DFT results

Q: What does DFT-HSE06 give for a (100)-oriented surface of orthorhombic Ni3Al2 in Fdd2 (8.4 Å film)?
A: The work function is 4.7 eV.

Q: What does DFT-PBEsol give for the (110) surface of HfAuIn in I4/mmm (4.8 Å film)?
A: The work function is 4.3 eV.

Q: What does BLYP give for a (110)-oriented surface of tetragonal Zr2Ti2CrN5 in I4/mmm (6.6 Å film)?
A: The work function is 2.2 eV.

Task: estimate the HSEsol result for a (010)-oriented surface of orthorhombic CrZrTaC3 in Imm2 (8.9 Å film).
Answer: work function 4.2 eV

Q: What does vdW-DF2 give for a (010)-oriented surface of monoclinic La3Ni4Ga2 in C2/m (8.4 Å film)?
A: The work function is 3.6 eV.

Q: What does WC give for a film, in (100) orientation, of Au4Cu5Zn (about 13 Å thick (on the ordered crystal's own axes), with Ag for the outermost Au)?
A: The work function is 4.3 eV.

Q: What does r2SCAN+D3(BJ) give for the (001) surface of MoRu6Al5 in Immm (19.0 Å film)?
A: The work function is 4.7 eV.

Q: What does DFT-r2SCAN give for a (11-20)-oriented surface of rhombohedral GaGeSb in R-3m (8.4 Å film)?
A: The work function is 4.6 eV.

Q: What does DFT-HSE06 give for the (100) surface of Sc5Fe in C2/m (10.2 Å film)?
A: The work function is 3.1 eV.

Task: estimate the DFT-r2SCAN result for a (100)-oriented surface of orthorhombic Co3Ni in Pmmn (4.0 Å film).
Answer: work function 5.0 eV

Task: estimate the DFT-HSE06 result for a (100)-oriented surface of monoclinic AuCu2In4 in C2/m (7.1 Å film) (remark: doubtful: the k-mesh, or the interpolation on it, may be too coarse).
Answer: work function 4.0 eV

Task: estimate the DFT-PBEsol result for a (100)-oriented surface of tetragonal BaCa2Au2 in I4/mmm (9.6 Å film).
Answer: work function 2.8 eV

Q: What does DFT (LDA) give for a (110)-oriented surface of inverse Heusler Mn2CoGe (8.0 Å film) (remark: doubtful)?
A: The work function is 4.9 eV.

Task: estimate the DFT-HSE06 result for a (110)-oriented surface of tetragonal Zr2Ta2Rh in I4/mmm (4.7 Å film).
Answer: work function 4.2 eV

Q: What does DFT-PBEsol give for a (11-20) film of Ta3TiC4 (about 8 Å thick ({110} on the underlying cubic axes), with W for the outermost Ta)?
A: The work function is 4.5 eV.

Task: estimate the DFT-PBEsol result for a (110)-oriented surface of tetragonal ScHfP2 in I41/amd (5.5 Å film).
Answer: work function 4.0 eV

Task: estimate the DFT (LDA) result for the (0001) surface of BaPb3 in R-3m (22.6 Å film).
Answer: work function 3.3 eV

Task: estimate the DFT-HSE06 result for a (100)-oriented surface of tetragonal HfTaSi in P4/nmm (7.6 Å film).
Answer: work function 4.2 eV

Q: What does r2SCAN+D3(BJ)-ATM give for the neutral niobium vacancy in a sheet of NbSn2S6 (36-atom cell)?
A: The work function is 6.6 eV.

Q: What does DFT-PBEsol give for the (11-20) surface of Pt2Ga2Al in P-3m1 (12.7 Å film)?
A: The work function is 4.8 eV.

Q: What does DFT-PBEsol give for a (100) film of Mg2LaSnGe (about 9 Å thick)?
A: The work function is 3.7 eV.

Task: estimate the PBEsol+U result for Ni substituting for Pd (10-fold site) in a sheet of Pd5SnSe2 (1 in 20) (remark: doubtful).
Answer: work function 4.8 eV

Task: estimate the DFT-PBEsol result for a (10-10)-oriented surface of hexagonal Hf2Co3Al in P63/mmc (8.7 Å film).
Answer: work function 4.0 eV

Q: What does vdW-DF2 give for a (010)-oriented surface of orthorhombic Sc3Mn2PdGe3 in Amm2 (22.5 Å film) (remark: not the ground state)?
A: The work function is 3.9 eV.